Computed values

Calculations on Mo<sub>2</sub>N(001) [I4<sub>1</sub>/amd]/Au(100) [Fm-3m] with r2SCAN+rVV10 yield an ideal work of separation of 2.85 J/m2, a minimum distance across the interface d<sub>min</sub> of 2.42 Å and a junction contact potential of -1.40 eV.

With r2SCAN+rVV10, we obtain for Gd<sub>3</sub>GaO<sub>6</sub>(110) [Cmc2<sub>1</sub>]/Si<sub>2</sub>N<sub>2</sub>O(110) [Cmc2<sub>1</sub>] an ideal work of separation of 2.25 J/m2, a minimum distance across the interface d<sub>min</sub> of 1.59 Å and an interfacial dipole of -2.24 eV.

Calculations on P63/mmc Ti3SiC2(0001) on P-4m2 Ga2AsP(100) [zincblende (110)] with r2SCAN+rVV10 (remark: this method failed a lab check: work of separation) yield an ideal work of separation of 3.23 J/m2.

With r2SCAN+rVV10, we obtain for CoAl(110) on Ta3N5(110) (pseudobrookite structure) (remark: this method failed its lab check) an ideal work of separation of 1.94 J/m2, a W<sub>ad</sub> (capped at 2γ_metal) of 1.94 J/m2 and a Young's contact angle of 106 °.

With r2SCAN+rVV10, we obtain for Pm-3m BaZrO3(110) on Cc BiScO3(010) an ideal work of separation of 2.23 J/m2 and a minimum distance across the interface d<sub>min</sub> of 2.01 Å.

Calculations on V<sub>3</sub>Sb(100) [Pm-3n]/Ba<sub>3</sub>SiO<sub>5</sub>(001) [I4/mcm] with r2SCAN+rVV10 (remark: this method failed a lab check: work of separation) yield an ideal work of separation of 1.67 J/m2.

With r2SCAN+rVV10, we obtain for Bi<sub>2</sub>Al<sub>4</sub>O<sub>9</sub>(010) [Pbam]/ScPdSb(110) [F-43m] an ideal work of separation of 0.72 J/m2, a minimum distance across the interface d<sub>min</sub> of 1.87 Å and an interfacial dipole of -0.09 eV.

With r2SCAN+rVV10, we obtain for AlGaAs<sub>2</sub>(112) [P-4m2] [zincblende (110)]/HgCdTe<sub>2</sub>(100) [P-4m2] [zincblende (110)] an ideal work of separation of 0.50 J/m2, a minimum distance across the interface d<sub>min</sub> of 2.47 Å and an interfacial dipole of 0.21 eV.